Calculated properties

When the Σ5 (310)[001] symmetric tilt grain boundary in fluorite NiSi2 is calculated with RPBE (remark: not checked against measurements; the cut leaves faces that lie above the crystal's plain ones), the W_sep is 1.79 J/m^2.
We ran PBEsol on the Σ75 (7-51)[11-2] symmetric tilt grain boundary in diamond-cubic Si (remark: not checked against measurements) and found that its W_sep is 2.80 J/m^2.